Relaxed structures from a DFT study of Hf on Si's site at the Frank partial of interstitial type in Si (Fd-3m)

They can include metastable forms and reference structures, such as a clean host or a free molecule. Learned potentials proposed many of the starting structures, and made any amorphous part.

The defect in the dipole's cell (HfSi623), relaxed in r2SCAN:
624
Lattice="20.0514 -20.3168 -0.0005 20.2121 20.3168 -0.0013 0 0 15.3992" pbc="T T T"
Si 25.357 -12.399 0.017
Si 18.648 -9.761 0.017
Si 14.13 -9.145 0.004
Si 20.895 -9.017 0.036
Si 14.142 -6.758 0.041
Si 28.004 3.092 0.027
Si 25.565 6.805 0.027
Si 18.801 9.02 0.035
Si 21.048 9.773 0.012
Si 14.337 12.395 0.022
Si 25.371 -10.058 0.054
Si 27.657 -9.534 0.096
Si 27.652 -7.155 0.109
Si 20.92 -6.669 0.073
Si 29.92 -6.592 0.118
Si 23.197 -5.989 0.091
Si 16.376 -5.892 0.064
Si 23.247 -3.619 0.125
Si 16.39 -3.514 0.114
Si 25.527 -2.919 0.143
Si 11.802 -2.81 0.119
Si 18.669 -2.736 0.121
Si 21.048 2.751 0.115
Si 23.327 3.535 0.098
Si 16.457 3.602 0.133
Si 23.335 5.917 0.054
Si 16.499 5.978 0.094
Si 9.779 6.555 0.128
Si 18.778 6.669 0.071
Si 12.044 7.133 0.114
Si 12.042 9.512 0.096
Si 14.324 10.051 0.056
Si 29.94 -4.205 0.169
Si 25.577 -0.512 0.171
Si 18.722 -0.364 0.183
Si 20.999 0.378 0.177
Si 14.17 2.891 0.163
Si 9.758 4.16 0.174
Si 14.178 0.471 0.276
Si 11.916 -0.294 0.426
Hf 28.068 0.435 0.517
Si 8.295 -1.336 1.472
Si 6.007 -1.134 1.599
Si 33.647 1.159 1.642
Si 31.348 1.389 1.576
Si 35.819 -1.939 1.748
Si 33.703 -1.106 1.681
Si 5.948 1.127 1.656
Si 3.837 1.956 1.743
Si 37.798 1.98 1.746
Si 22.079 18.352 1.735
Si 19.734 -19.146 1.758
Si 17.558 -15.995 1.843
Si 6.384 -4.761 1.84
Si 8.504 -3.63 1.839
Si 31.201 3.702 1.845
Si 33.323 4.805 1.849
Si 22.127 16.011 1.835
Si 19.931 19.16 1.757
Si 24.116 -16.063 1.871
Si 19.753 -15.205 1.859
Si 26.442 -13.256 1.942
Si 13.091 -13.187 1.873
Si 19.753 -12.874 1.899
Si 15.273 -12.221 1.892
Si 21.988 -12.148 1.919
Si 15.279 -9.865 1.927
Si 10.813 -9.56 1.893
Si 17.507 -9.014 1.946
Si 10.857 -7.184 1.889
Si 33.329 -4.738 1.908
Si 35.62 -4.243 1.875
Si 6.361 4.736 1.898
Si 28.845 7.242 1.89
Si 22.198 9.034 1.94
Si 28.886 9.615 1.894
Si 24.423 9.899 1.919
Si 17.706 12.154 1.918
Si 24.43 12.255 1.884
Si 19.939 12.885 1.896
Si 26.613 13.232 1.864
Si 13.253 13.252 1.947
Si 19.934 15.217 1.856
Si 28.741 -10.45 2.026
Si 22.009 -9.814 1.958
Si 24.285 -9.192 1.981
Si 31.006 -7.515 2.034
Si 24.308 -6.831 2.013
Si 17.525 -6.652 1.986
Si 26.589 -6.217 2.038
Si 12.981 -6.026 1.97
Si 19.787 -5.88 2.002
Si 12.97 -3.591 2.034
Si 19.824 -3.515 2.04
Si 15.233 -2.735 2.046
Si 24.504 2.745 2.013
Si 19.893 3.529 2.036
Si 26.754 3.653 1.99
Si 19.922 5.893 1.998
Si 26.718 6.082 1.966
Si 13.111 6.201 2.042
Si 22.184 6.671 1.976
Si 15.391 6.823 2.016
Si 8.695 7.489 2.038
Si 15.412 9.186 1.982
Si 17.687 9.818 1.957
Si 10.959 10.427 2.025
Si 26.624 -3.814 2.069
Si 22.116 -2.788 2.051
Si 22.164 -0.409 2.098
Si 24.452 0.335 2.098
Si 17.578 0.421 2.115
Si 17.604 2.798 2.059
Si 10.793 3.153 2.134
Si 13.073 3.795 2.078
Si 28.924 -3.27 2.171
Si 15.31 -0.341 2.172
Si 10.875 0.717 2.426
Si 29.028 -0.899 2.578
Si 8.821 -0.067 3.335
Si 5.027 -1.922 3.546
Si 30.945 0.072 3.462
Si 32.598 -1.596 3.648
Si 7.146 1.596 3.577
Si 34.645 1.945 3.583
Si 20.748 -18.343 3.688
Si 2.872 -1.156 3.651
Si 36.826 -1.143 3.676
Si 2.835 1.156 3.667
Si 36.799 1.171 3.664
Si 18.915 18.357 3.685
Si 20.829 -16.002 3.779
Si 23.046 -15.266 3.799
Si 16.471 -15.225 3.776
Si 23.078 -12.953 3.841
Si 16.435 -12.902 3.813
Si 18.647 -12.098 3.829
Si 11.959 -10.222 3.819
Si 9.709 -6.531 3.804
Si 5.179 -4.211 3.756
Si 9.727 -4.143 3.788
Si 32.255 -3.881 3.835
Si 7.444 3.88 3.819
Si 29.975 4.188 3.791
Si 34.515 4.238 3.767
Si 29.992 6.577 3.805
Si 32.129 7.732 3.8
Si 27.74 10.268 3.818
Si 21.051 12.113 3.823
Si 27.784 12.629 3.796
Si 23.261 12.927 3.805
Si 16.615 12.958 3.84
Si 23.223 15.247 3.765
Si 16.642 15.273 3.8
Si 18.857 16.013 3.776
Si 25.357 -12.398 3.868
Si 25.373 -10.057 3.904
Si 18.653 -9.757 3.868
Si 27.658 -9.531 3.947
Si 14.121 -9.159 3.854
Si 20.901 -9.01 3.886
Si 14.138 -6.767 3.892
Si 20.927 -6.659 3.923
Si 23.207 -5.973 3.94
Si 16.373 -5.896 3.914
Si 27.918 2.83 3.927
Si 23.34 3.526 3.935
Si 23.338 5.912 3.901
Si 16.499 5.977 3.943
Si 18.778 6.668 3.919
Si 25.563 6.811 3.885
Si 18.801 9.02 3.883
Si 25.579 9.2 3.85
Si 12.042 9.513 3.948
Si 21.048 9.772 3.861
Si 14.325 10.05 3.906
Si 14.338 12.394 3.872
Si 27.66 -7.151 3.961
Si 29.936 -6.61 3.992
Si 23.254 -3.596 3.975
Si 16.389 -3.517 3.963
Si 25.542 -2.891 3.998
Si 11.801 -2.81 3.968
Si 18.668 -2.737 3.968
Si 18.727 -0.365 4.027
Si 21.009 0.376 4.014
Si 21.055 2.749 3.959
Si 14.17 2.891 4.011
Si 16.457 3.602 3.981
Si 9.758 4.16 4.024
Si 9.778 6.555 3.978
Si 12.044 7.133 3.964
Si 29.956 -4.233 4.052
Si 25.555 -0.467 4.079
Si 14.177 0.471 4.124
Si 11.915 -0.295 4.275
Si 27.831 0.281 4.254
Si 8.291 -1.335 5.322
Si 6.003 -1.133 5.449
Si 31.424 1.362 5.411
Si 5.943 1.127 5.507
Si 33.705 1.148 5.505
Si 19.736 -19.146 5.611
Si 35.873 -1.953 5.623
Si 33.775 -1.114 5.574
Si 3.831 1.954 5.596
Si 37.802 1.981 5.602
Si 22.075 18.354 5.585
Si 19.926 19.16 5.609
Si 24.115 -16.064 5.721
Si 17.561 -15.994 5.696
Si 19.756 -15.204 5.71
Si 13.085 -13.2 5.722
Si 19.756 -12.872 5.749
Si 15.268 -12.227 5.741
Si 10.811 -9.566 5.742
Si 10.857 -7.188 5.737
Si 6.382 -4.758 5.691
Si 35.631 -4.251 5.728
Si 8.502 -3.629 5.69
Si 31.194 3.665 5.696
Si 6.36 4.736 5.748
Si 33.312 4.791 5.7
Si 28.841 7.225 5.737
Si 28.888 9.603 5.739
Si 24.428 12.258 5.735
Si 19.939 12.885 5.745
Si 26.611 13.234 5.715
Si 19.934 15.217 5.705
Si 22.126 16.014 5.684
Si 26.442 -13.257 5.792
Si 21.99 -12.146 5.769
Si 15.277 -9.87 5.776
Si 22.013 -9.81 5.808
Si 24.288 -9.185 5.83
Si 17.505 -9.016 5.795
Si 17.523 -6.655 5.835
Si 12.98 -6.028 5.819
Si 33.338 -4.741 5.757
Si 19.921 5.892 5.846
Si 26.725 6.051 5.803
Si 22.183 6.668 5.823
Si 22.196 9.032 5.788
Si 15.413 9.185 5.832
Si 17.687 9.818 5.806
Si 24.42 9.902 5.77
Si 17.706 12.153 5.768
Si 13.258 13.249 5.8
Si 28.743 -10.45 5.875
Si 31.013 -7.526 5.898
Si 24.312 -6.822 5.862
Si 26.593 -6.207 5.886
Si 19.786 -5.881 5.851
Si 26.63 -3.797 5.917
Si 12.97 -3.593 5.883
Si 19.819 -3.517 5.889
Si 22.108 -2.788 5.901
Si 15.232 -2.736 5.894
Si 22.144 -0.41 5.948
Si 24.482 2.747 5.874
Si 17.604 2.797 5.906
Si 19.894 3.528 5.88
Si 26.741 3.605 5.852
Si 13.074 3.794 5.927
Si 13.112 6.198 5.891
Si 15.391 6.822 5.865
Si 8.695 7.488 5.887
Si 10.962 10.419 5.882
Si 28.909 -3.159 5.975
Si 15.31 -0.341 6.019
Si 24.418 0.349 5.981
Si 17.578 0.421 5.958
Si 10.794 3.153 5.983
Si 28.822 -0.711 6.285
Si 10.876 0.717 6.275
Si 8.822 -0.066 7.183
Si 30.857 0.068 7.244
Si 5.021 -1.919 7.397
Si 7.146 1.596 7.425
Si 34.659 1.944 7.45
Si 20.741 -18.344 7.546
Si 32.538 -1.589 7.469
Si 2.864 -1.156 7.505
Si 36.851 -1.142 7.549
Si 2.829 1.156 7.522
Si 36.81 1.171 7.526
Si 20.829 -16.002 7.631
Si 23.046 -15.265 7.649
Si 16.468 -15.225 7.626
Si 5.176 -4.207 7.606
Si 9.727 -4.145 7.636
Si 29.968 4.176 7.639
Si 34.512 4.237 7.618
Si 32.125 7.727 7.648
Si 27.784 12.623 7.643
Si 23.22 15.252 7.615
Si 18.862 16.012 7.629
Si 18.933 18.354 7.55
Si 23.078 -12.952 7.691
Si 16.434 -12.903 7.662
Si 25.358 -12.397 7.717
Si 18.646 -12.098 7.678
Si 11.958 -10.226 7.667
Si 18.652 -9.757 7.717
Si 14.119 -9.161 7.703
Si 20.9 -9.01 7.735
Si 14.137 -6.77 7.741
Si 9.708 -6.534 7.651
Si 32.252 -3.879 7.675
Si 7.444 3.879 7.669
Si 29.989 6.567 7.652
Si 25.566 6.793 7.724
Si 18.799 9.02 7.733
Si 25.58 9.188 7.692
Si 21.046 9.772 7.71
Si 27.74 10.259 7.663
Si 21.049 12.114 7.673
Si 14.343 12.392 7.723
Si 23.257 12.933 7.652
Si 16.62 12.954 7.694
Si 16.649 15.268 7.654
Si 25.374 -10.054 7.753
Si 27.66 -9.528 7.795
Si 27.657 -7.146 7.808
Si 20.925 -6.659 7.772
Si 29.922 -6.57 7.823
Si 23.204 -5.973 7.79
Si 16.372 -5.898 7.763
Si 23.247 -3.596 7.825
Si 16.386 -3.518 7.812
Si 25.533 -2.888 7.848
Si 11.801 -2.811 7.817
Si 18.664 -2.739 7.818
Si 21.043 2.75 7.811
Si 27.898 2.833 7.8
Si 23.321 3.531 7.794
Si 16.458 3.601 7.83
Si 23.332 5.913 7.752
Si 16.499 5.977 7.792
Si 9.779 6.553 7.827
Si 18.777 6.668 7.768
Si 12.046 7.126 7.814
Si 12.046 9.502 7.798
Si 14.327 10.048 7.756
Si 29.939 -4.169 7.864
Si 25.522 -0.463 7.949
Si 18.715 -0.366 7.875
Si 20.99 0.377 7.863
Si 14.171 2.89 7.86
Si 9.758 4.158 7.873
Si 14.178 0.47 7.972
Si 11.916 -0.295 8.123
Si 27.777 0.311 8.115
Si 8.293 -1.335 9.17
Si 31.369 1.35 9.228
Si 6.006 -1.133 9.298
Si 33.657 1.148 9.341
Si 33.719 -1.114 9.407
Si 5.946 1.127 9.357
Si 3.835 1.955 9.444
Si 22.076 18.353 9.446
Si 19.729 -19.146 9.473
Si 17.559 -15.995 9.546
Si 6.383 -4.757 9.538
Si 8.503 -3.628 9.537
Si 35.83 -1.945 9.465
Si 37.792 1.979 9.47
Si 31.189 3.657 9.542
Si 33.307 4.788 9.548
Si 22.127 16.012 9.538
Si 19.927 19.16 9.476
Si 24.116 -16.063 9.571
Si 19.755 -15.205 9.559
Si 26.442 -13.257 9.641
Si 13.083 -13.202 9.57
Si 19.755 -12.874 9.599
Si 15.266 -12.228 9.59
Si 21.989 -12.147 9.618
Si 15.275 -9.871 9.625
Si 10.811 -9.567 9.59
Si 17.504 -9.018 9.645
Si 10.857 -7.188 9.585
Si 33.336 -4.74 9.6
Si 35.627 -4.249 9.574
Si 6.361 4.736 9.597
Si 28.841 7.223 9.585
Si 22.195 9.035 9.637
Si 28.888 9.602 9.586
Si 24.417 9.907 9.607
Si 17.707 12.152 9.622
Si 24.427 12.261 9.577
Si 19.939 12.884 9.597
Si 26.611 13.236 9.56
Si 13.256 13.251 9.645
Si 19.934 15.216 9.559
Si 28.742 -10.452 9.722
Si 22.011 -9.812 9.657
Si 24.286 -9.188 9.679
Si 31.009 -7.522 9.721
Si 24.307 -6.825 9.711
Si 17.521 -6.656 9.684
Si 26.588 -6.212 9.734
Si 12.98 -6.029 9.668
Si 19.782 -5.883 9.7
Si 12.97 -3.593 9.732
Si 19.814 -3.52 9.739
Si 15.231 -2.736 9.745
Si 24.468 2.751 9.729
Si 19.89 3.529 9.735
Si 26.725 3.62 9.71
Si 19.918 5.894 9.696
Si 26.717 6.062 9.656
Si 13.113 6.197 9.743
Si 22.179 6.671 9.673
Si 15.392 6.822 9.716
Si 8.695 7.487 9.736
Si 15.414 9.185 9.683
Si 17.688 9.816 9.658
Si 10.96 10.421 9.719
Si 26.621 -3.804 9.763
Si 28.898 -3.163 9.818
Si 22.101 -2.79 9.752
Si 22.113 -0.412 9.799
Si 17.573 0.421 9.81
Si 24.372 0.352 9.834
Si 17.601 2.797 9.758
Si 10.794 3.152 9.832
Si 13.075 3.793 9.778
Si 15.307 -0.341 9.869
Si 28.808 -0.712 10.101
Si 10.878 0.716 10.125
Si 8.824 -0.067 11.033
Si 30.822 0.079 11.093
Si 5.032 -1.923 11.247
Si 32.502 -1.585 11.32
Si 7.149 1.596 11.275
Si 34.597 1.933 11.307
Si 20.75 -18.343 11.395
Si 2.878 -1.156 11.355
Si 36.805 -1.144 11.401
Si 2.837 1.156 11.371
Si 36.763 1.17 11.381
Si 18.899 18.357 11.403
Si 20.83 -16.002 11.48
Si 23.046 -15.266 11.498
Si 16.465 -15.229 11.474
Si 23.077 -12.953 11.54
Si 16.431 -12.906 11.511
Si 18.644 -12.101 11.527
Si 11.958 -10.222 11.516
Si 9.708 -6.53 11.498
Si 5.18 -4.212 11.456
Si 9.727 -4.142 11.485
Si 32.252 -3.883 11.52
Si 7.445 3.88 11.518
Si 29.969 4.178 11.486
Si 34.508 4.231 11.465
Si 29.993 6.572 11.5
Si 32.127 7.731 11.495
Si 25.573 9.213 11.532
Si 27.739 10.271 11.506
Si 21.052 12.113 11.524
Si 27.784 12.631 11.488
Si 23.263 12.925 11.504
Si 16.614 12.958 11.544
Si 23.224 15.246 11.466
Si 16.641 15.273 11.505
Si 18.855 16.013 11.48
Si 25.356 -12.4 11.566
Si 25.371 -10.059 11.601
Si 18.65 -9.76 11.566
Si 27.656 -9.537 11.643
Si 14.12 -9.16 11.552
Si 20.898 -9.013 11.585
Si 14.137 -6.768 11.59
Si 20.921 -6.663 11.622
Si 23.2 -5.978 11.639
Si 16.372 -5.898 11.613
Si 23.33 5.92 11.602
Si 16.499 5.977 11.644
Si 18.778 6.668 11.621
Si 25.55 6.831 11.56
Si 18.801 9.019 11.585
Si 12.042 9.512 11.645
Si 21.048 9.772 11.561
Si 14.325 10.051 11.606
Si 14.337 12.395 11.572
Si 27.653 -7.159 11.652
Si 29.924 -6.609 11.653
Si 29.951 -4.23 11.668
Si 23.239 -3.602 11.675
Si 16.386 -3.518 11.663
Si 25.524 -2.899 11.695
Si 11.802 -2.81 11.667
Si 18.664 -2.738 11.67
Si 18.709 -0.366 11.728
Si 20.981 0.379 11.72
Si 21.043 2.752 11.664
Si 14.17 2.89 11.712
Si 27.885 2.854 11.651
Si 23.324 3.536 11.654
Si 16.457 3.601 11.682
Si 9.759 4.159 11.723
Si 9.779 6.555 11.677
Si 12.045 7.132 11.663
Si 25.476 -0.474 11.783
Si 14.179 0.471 11.824
Si 27.717 0.313 11.899
Si 11.917 -0.295 11.974
Si 8.297 -1.336 13.021
Si 6.01 -1.134 13.149
Si 31.279 1.326 13.13
Si 5.95 1.127 13.207
Si 33.586 1.149 13.211
Si 19.729 -19.147 13.313
Si 35.782 -1.936 13.327
Si 33.655 -1.111 13.279
Si 3.84 1.956 13.294
Si 37.791 1.979 13.303
Si 22.079 18.351 13.287
Si 19.931 19.159 13.311
Si 24.117 -16.063 13.421
Si 17.559 -15.996 13.393
Si 19.754 -15.205 13.408
Si 13.084 -13.199 13.417
Si 19.752 -12.875 13.448
Si 15.267 -12.228 13.438
Si 10.812 -9.557 13.437
Si 10.857 -7.182 13.434
Si 6.385 -4.761 13.39
Si 35.617 -4.244 13.426
Si 8.504 -3.63 13.389
Si 31.183 3.66 13.395
Si 6.362 4.736 13.447
Si 33.306 4.788 13.392
Si 28.844 7.248 13.426
Si 28.886 9.619 13.429
Si 24.43 12.255 13.433
Si 19.939 12.884 13.446
Si 26.614 13.231 13.413
Si 19.933 15.216 13.407
Si 22.127 16.011 13.386
Si 26.442 -13.256 13.491
Si 21.987 -12.149 13.468
Si 15.276 -9.87 13.474
Si 22.008 -9.815 13.507
Si 24.284 -9.194 13.528
Si 17.504 -9.017 13.494
Si 17.522 -6.655 13.534
Si 12.981 -6.025 13.518
Si 33.326 -4.736 13.454
Si 26.725 3.702 13.538
Si 19.921 5.893 13.548
Si 26.706 6.111 13.477
Si 22.182 6.673 13.526
Si 22.197 9.035 13.489
Si 15.413 9.186 13.532
Si 17.687 9.818 13.507
Si 24.423 9.9 13.466
Si 17.706 12.154 13.47
Si 13.251 13.253 13.496
Si 28.741 -10.451 13.574
Si 31.004 -7.516 13.578
Si 24.302 -6.833 13.56
Si 26.585 -6.231 13.58
Si 19.784 -5.883 13.551
Si 26.613 -3.826 13.609
Si 12.97 -3.591 13.582
Si 19.819 -3.518 13.59
Si 28.929 -3.277 13.615
Si 22.107 -2.789 13.606
Si 15.232 -2.735 13.596
Si 22.121 -0.407 13.648
Si 17.602 2.798 13.609
Si 24.488 2.757 13.583
Si 19.891 3.529 13.588
Si 13.074 3.795 13.627
Si 13.112 6.201 13.591
Si 15.391 6.823 13.566
Si 8.695 7.488 13.586
Si 10.958 10.426 13.573
Si 15.309 -0.341 13.722
Si 24.383 0.349 13.694
Si 17.577 0.421 13.666
Si 10.794 3.154 13.683
Si 28.58 -0.922 13.837
Si 10.878 0.717 13.975
Si 8.825 -0.067 14.884
Si 30.684 0.091 15.037
Si 5.03 -1.923 15.095
Si 7.151 1.596 15.126
Si 34.618 1.944 15.129
Si 20.75 -18.343 15.237
Si 32.42 -1.572 15.192
Si 2.874 -1.157 15.201
Si 36.828 -1.142 15.228
Si 2.836 1.155 15.217
Si 36.777 1.171 15.217
Si 18.916 18.355 15.237
Si 20.829 -16.002 15.329
Si 23.046 -15.265 15.348
Si 16.466 -15.227 15.322
Si 5.18 -4.211 15.305
Si 9.728 -4.144 15.337
Si 34.508 4.238 15.31
Si 30.031 4.329 15.335
Si 30.029 6.67 15.349
Si 32.156 7.776 15.346
Si 27.786 12.625 15.343
Si 23.224 15.247 15.315
Si 18.855 16.012 15.327
Si 23.077 -12.953 15.39
Si 16.43 -12.905 15.361
Si 18.643 -12.101 15.377
Si 11.971 -10.192 15.366
Si 9.71 -6.532 15.351
Si 32.244 -3.88 15.381
Si 7.445 3.88 15.369
Si 25.581 9.196 15.396
Si 27.743 10.262 15.363
Si 21.051 12.113 15.374
Si 23.262 12.927 15.355
Si 16.614 12.959 15.391
Si 16.639 15.274 15.352
